DFT results

When anatase TiO2 with 2 Bi for Ti and 1 O vacancy in 8 formula units (lowest arrangement found, stress-free, space group P-1, the ideal anatase cell's axes a ≤ b) is calculated with PBEsol on r2SCAN+rVV10 geometries (remark: not checked against measurements; the anatase cell is probably only metastable), the site-averaged aa component of the Bi Born effective charge tensor is 3.65 e, the site-averaged b-axis Born effective charge of bismuth is 5.11 e, the Born effective charge along c averaged over all Bi ions is 4.87 e, the site-averaged aa component of the Ti Born effective charge tensor is 5.67 e, the site-averaged b-axis Born effective charge of titanium is 5.83 e and the Born effective charge along c averaged over all Ti ions is 5.41 e.